## Si2H6* → SiH3SiH2* + H* on Ru(0001) already carrying 11.8 × 10¹⁴ F adatoms/cm², periodic surface cell of 1.02 square nanometres
harmonic transition-state theory on RPBE//rev-vdW-DF2 results
remark: the barrier may be too high, as the path starts above the reactants' lowest state; any barrier to entering the layer is left out; an earlier saddle may be higher
common logarithm of the reaction probability per surface collision from the gas phase at 300 °C, layer blocking not included: -9.5

## the reaction AlCl3* → AlCl2* + Cl* on Al/Sc-terminated Al3Sc(111) precovered with 2.5 (MeCp) per nm², 2.03 nm² cell
harmonic transition-state theory on optB88-vdW//rev-vdW-DF2 results
remark: the same calculation in rev-vdW-DF2 missed its lab check on clean surfaces' barriers; the saddle has no imaginary mode on a rigid slab; the surface itself rearranges; the layer rearranges into a higher form than its reference, and a lower one may exist; may include a further rebuilding of the surface; may be too fast, as any rise to the separated fragments isn't counted
common logarithm of the reaction probability per surface collision from the gas phase at 300 °C, layer blocking not included: 0.0

## SiF3N(CH3)2* → SiF2N(CH3)2* + F* step on the Si-terminated RhSi(011) slab (MnP prototype, axes b < a < c)
harmonic transition-state theory on rev-vdW-DF2 results
remark: this method missed its lab check on barriers; the saddle is mainly another motion than the bond's breaking
reactive sticking coefficient at 300 °C (log10): -0.6

## dissociation of adsorbed SiH2Cl2 into adsorbed SiHCl2 and H on the I-covered, Si-terminated TaSi2(10-12) surface (6.5 I nm⁻²), periodic surface cell of 1.53 square nanometres
harmonic transition-state theory on rev-vdW-DF2 results
remark: this method missed its lab check on clean surfaces' barriers; the barrier may be too high, as the path starts above the reactants' lowest state; the layer rearranges into a higher form than its reference, and a lower one may exist; the search may have missed a lower arrangement of the layer
common logarithm of the reaction probability per surface collision from the gas phase at 300 °C, layer blocking not included: -24.0

## SiH2I2(ads) → SiHI2(ads) + H(ads) on iPr-dad-precovered (0.6 nm⁻²) Co/Si-terminated CoSi(100), 1.56 nm² cell, iPr-dad: 1,4-diisopropyl-1,4-diazabutadiene
harmonic transition-state theory on RPBE//rev-vdW-DF2 results
common logarithm of the reaction probability per surface collision from the gas phase at 300 °C, layer blocking not included: 0.0

## the reaction PtCl2(CO)2* → PtCl2(CO)* + CO* on Si-terminated PtSi(011) (axes b < a < c) precovered with 3.8 N(CH3)2 per nm², 1.58 nm² cell
harmonic transition-state theory on RPBE//rev-vdW-DF2 results
remark: any barrier to entering the layer is left out; DFT didn't follow the whole path; may be too fast, as any rise to the separated fragments isn't counted
common logarithm of the reaction probability per surface collision from the gas phase at 300 °C, layer blocking not included: -20.7

## conversion of surface-bound CH3CH2OH to surface-bound CH2CH2OH and one H adatom on Rh(111) with acac preadsorbed at an areal density of 1.9 nm⁻², 1.57 nm² cell, acac: acetylacetonate
harmonic transition-state theory on optB88-vdW//rev-vdW-DF2 results
remark: the same calculation in rev-vdW-DF2 missed its lab check on clean surfaces' barriers; any barrier to entering the layer is left out
common logarithm of the reaction probability per surface collision from the gas phase at 300 °C, layer blocking not included: -3.1

## reaction MoH2Cp2* → MoHCp2* + H* on Si-terminated tetragonal MoSi2(112) precovered with 3.0 (Cp) per nm², periodic surface cell of 1.65 square nanometres
harmonic transition-state theory on optB88-vdW//rev-vdW-DF2 results
remark: the same calculation in rev-vdW-DF2 missed its lab check on clean surfaces' barriers; the search may have missed a lower arrangement of the layer; any barrier to entering the layer is left out; may be too fast, as any rise to the separated fragments isn't counted
common logarithm of the reaction probability per surface collision from the gas phase at 300 °C, layer blocking not included: -1.4

## the reaction IrCl(CO)3* → IrCl(CO)2* + CO* on Ir(111) precovered with 5.8 NH per nm², 1.03 nm² cell
harmonic transition-state theory on r2SCAN+rVV10//rev-vdW-DF2 results
remark: the same calculation in rev-vdW-DF2 missed its lab check on clean surfaces' barriers; the layer rearranges into a higher form than its reference, and a lower one may exist; may be too fast, as any rise to the separated fragments isn't counted
common logarithm of the reaction probability per surface collision from the gas phase at 300 °C, layer blocking not included: 0.0

## the reaction SiH2I2* → SiHI2* + H* on Si-terminated Mo3Si(110) precovered with 8.9 Cl per nm², 1.35 nm² cell
harmonic transition-state theory on rev-vdW-DF2 results
remark: this method missed its lab check on clean surfaces' barriers; the barrier may be too high, as the path starts above the reactants' lowest state; the surface itself rearranges; the layer rearranges into a higher form than its reference, and a lower one may exist
common logarithm of the reaction probability per surface collision from the gas phase at 300 °C, layer blocking not included: -23.0

## the reaction WOF4* → WOF3* + F* on Si-terminated tetragonal WSi2(112) precovered with 18.5 W per nm², 1.24 nm² cell
harmonic transition-state theory on RPBE//rev-vdW-DF2 results
remark: the layer is metastable; only an estimate, as no saddle converged; may be too fast, as any rise to the separated fragments isn't counted
reactive sticking coefficient at 300 °C (log10): 0.0

## the reaction SiHCl3* → SiCl3* + H* on Si-terminated NiSi2(111) precovered with 8.7 Cl per nm², 1.15 nm² cell
harmonic transition-state theory on r2SCAN+rVV10//rev-vdW-DF2 results
remark: the same calculation in rev-vdW-DF2 missed its lab check on clean surfaces' barriers; the barrier may be too high, as the path starts above the reactants' lowest state; the surface itself rearranges; the layer rearranges into a higher form than its reference, and a lower one may exist; may be too fast, as any rise to the separated fragments isn't counted
common logarithm of the reaction probability per surface collision from the gas phase at 300 °C, layer blocking not included: -25.1

## the reaction SiH3Cl* → SiH2Cl* + H* on Si-terminated C54-TiSi2(111) precovered with 5.9 I per nm², 1.36 nm² cell
harmonic transition-state theory on optB88-vdW//rev-vdW-DF2 results
remark: the same calculation in rev-vdW-DF2 missed its lab check on clean surfaces' barriers; the layer has a lower arrangement that the search missed; the saddle has no imaginary mode on a rigid slab; the surface itself rearranges; the layer rearranges into a higher form than its reference, and a lower one may exist; any barrier to entering the layer is left out
common logarithm of the reaction probability per surface collision from the gas phase at 300 °C, layer blocking not included: -6.4

## decomposition of adsorbed Al(CH3)2F to adsorbed Al(CH3)F and adsorbed CH3 on the Pt(111) surface
harmonic transition-state theory on RPBE//rev-vdW-DF2 results
remark: further bonds break past the saddle
reactive sticking coefficient at 300 °C (log10): 0.0

## the reaction TiCl4* → TiCl3* + Cl* on Al-terminated γ-TiAl(110) precovered with 3.7 CH3CH(CH2)CH3 per nm², 1.37 nm² cell
harmonic transition-state theory on optB88-vdW//rev-vdW-DF2 results
remark: the same calculation in rev-vdW-DF2 missed its lab check on clean surfaces' barriers; the barrier may be too high, as the path starts above the reactants' lowest state; the surface itself rearranges; the layer rearranges into a higher form than its reference, and a lower one may exist; may include a further rebuilding of the surface; any barrier to entering the layer is left out; may be too fast, as any rise to the separated fragments isn't counted
common logarithm of the reaction probability per surface collision from the gas phase at 300 °C, layer blocking not included: -0.5

## reaction MoCp2Cl2* → MoCpCl2* + (Cp)* on Mo(110) precovered with 5.7 CH3 per nm², periodic surface cell of 1.75 square nanometres
harmonic transition-state theory on rev-vdW-DF2 results
remark: this method missed its lab check on clean surfaces' barriers; any barrier to entering the layer is left out; no saddle, and the path may rise further; may be too fast, as any rise to the separated fragments isn't counted
common logarithm of the reaction probability per surface collision from the gas phase at 300 °C, layer blocking not included: -0.5

## dissociation of adsorbed SiCl4 into adsorbed SiCl3 and Cl on CO-precovered Ni/Si-terminated NiSi(111) (6.9 CO/nm²), periodic surface cell of 1.16 square nanometres
harmonic transition-state theory on RPBE//rev-vdW-DF2 results
remark: the surface itself rearranges; may be too fast, as any rise to the separated fragments isn't counted
common logarithm of the reaction probability per surface collision from the gas phase at 300 °C, layer blocking not included: -30.1

## the reaction H2* → 2 H* on Si-terminated CoSi2(111) precovered with 9.9 Cl per nm², 1.12 nm² cell
harmonic transition-state theory on rev-vdW-DF2 results
remark: this method missed its lab check on clean surfaces' barriers; the layer has a lower arrangement that the search missed; the barrier may be too high, as the path starts above the reactants' lowest state; the surface itself rearranges; counts from the reactant's rearranged layer; the top may be too high, as its layer is in a higher form than the reactant's; may include a further rebuilding of the surface; DFT didn't follow the whole path
common logarithm of the reaction probability per surface collision from the gas phase at 300 °C, layer blocking not included: -14.3

## surface reaction RuCl4* → RuCl3* + Cl* on the (110) face of CsCl-type RuSi with mixed Ru–Si termination and 4.1 preadsorbed N(CH3)2 per nm², periodic surface cell of 0.97 square nanometres
harmonic transition-state theory on rev-vdW-DF2 results
remark: this method missed its lab check on clean surfaces' barriers; the saddle has no imaginary mode on a rigid slab; the surface itself rearranges; the layer rearranges into a higher form than its reference, and a lower one may exist; any barrier to entering the layer is left out; may be too fast, as any rise to the separated fragments isn't counted
common logarithm of the reaction probability per surface collision from the gas phase at 300 °C, layer blocking not included: 0.0

## dissociation of adsorbed Al(CH3)2Cl into adsorbed Al(CH3)2 and Cl on the Br-covered, Al-terminated Al3Ta(110) surface (7.2 Br nm⁻²), periodic surface cell of 1.4 square nanometres
harmonic transition-state theory on r2SCAN+rVV10//rev-vdW-DF2 results
remark: the same calculation in rev-vdW-DF2 missed its lab check on clean surfaces' barriers; the layer has a lower arrangement that the search missed; the surface itself rearranges; counts from the reactant's rearranged layer; may include a further rebuilding of the surface; any barrier to entering the layer is left out; may be too fast, as any rise to the separated fragments isn't counted
common logarithm of the reaction probability per surface collision from the gas phase at 300 °C, layer blocking not included: -5.9

## cleavage of AlClI2* into AlI2* and Cl* on CoAl(110) with Al/Co termination and 6.6 preadsorbed Cl per nm², periodic surface cell of 0.91 square nanometres
harmonic transition-state theory on RPBE//rev-vdW-DF2 results
remark: the program warned about an electronic state; the layer rearranges into a higher form than its reference, and a lower one may exist; any barrier to entering the layer is left out; no saddle was found on the path; may be too fast, as any rise to the separated fragments isn't counted
common logarithm of the reaction probability per surface collision from the gas phase at 300 °C, layer blocking not included: -17.7